Computed values

Nb3Ti4(110) (I4/mmm, no. 139), 6.9 Å thick
functional: HSE
electron work function: 4.6 eV

ReCr2O6 (P42/mnm), (100) surface, 9.0 Å film
functional: vdW-DF-C09
electron work function: 5.3 eV